Computed values

formula	case	method	remark	result
clean Si(001)-2×1	band of the scissor of SiH2 bonded to C and Si (mixed with the antisymmetric deformation of SiH3 bonded to Si; one mode per cell) at the reacting site after the step Si2H6(g) → Si2H5* + H* (at the two atoms of one dimer (bare Si and bare C)), 2.4 nm² cell	DFT-PBEsol	not checked against measurements; the product may have lower forms	infrared band strength per cell for out-of-plane polarisation 4.1 km/mol
OH-terminated α-cristobalite SiO$_{2}$(101) with 4.9 single Si-OH groups per nm²	band of the antisymmetric C-H stretch of CH2 bonded to two C (mixed with the antisymmetric C-H stretch of CH2 bonded to C and Si; one mode per cell) at the reacting site after the step O-H* + Si(nPr)Cl3 → O-Si(nPr)Cl2* + HCl, 1.6 nm² surface cell	DFT-PBEsol	not checked against measurements; the product may have lower forms	infrared band strength per cell for out-of-plane polarisation 1.0 km/mol
β-Si$_{3}$N$_{4}$(0001) with 6.0 NH$_{2}$/nm² and 6.0 NH/nm²	band of the symmetric Mo-Cl stretch of Cl bonded to Mo (one mode per cell) at the reacting site after the step N-H* + MoCl5 → N-MoCl4* + HCl, 1.5 nm² surface cell	r²SCAN+rVV10	not checked against measurements; the product may have lower forms; less sure, as it couples to atoms that were held	infrared band strength per cell for out-of-plane polarisation 8.0 km/mol
hydroxylated monoclinic HfO$_{2}$(-111) with terminal and bridging OH densities of 2.3 and 2.3 nm⁻² respectively	band of the O-H stretch of OH bonded to Hf (one mode per cell) at the reacting site before the step O-H* + SiMe3Cl → O-SiMe3* + HCl, 1.3 nm² surface cell	r²SCAN+rVV10	not checked against measurements	infrared band strength per cell for out-of-plane polarisation 13 km/mol
hydroxylated α-Al2O3(0001), with 15.3 bridging OH per nm²	band of the symmetric Mo-F stretch of F bonded to Mo (mixed with the Al-O stretch of OH bonded to two Al; bend of OH bonded to two Al; one mode per cell) at the reacting site after the step O-H* + MoF6 → O-MoF5* + HF, 1.4 nm² cell	rev-vdW-DF2	not checked against measurements; the product may have lower forms	infrared band strength per cell for out-of-plane polarisation 2.0 km/mol
dimerized 2×1 (100) surface of Si$_{0.5}$Ge$_{0.5}$ with one hydrogen atom chemisorbed on each dimer atom	band of the Ge-H stretch of GeH bonded to three Si (one mode per cell) at the reacting site after the step Si-H* + MoO2Cl2 → Si-MoO2Cl* + HCl, 1.2 nm² surface cell	DFT-PBEsol	not checked against measurements; one random arrangement of the alloy; the product may have lower forms; rough, from few k-points	sum of the two in-plane components of the infrared intensity per cell 18 km/mol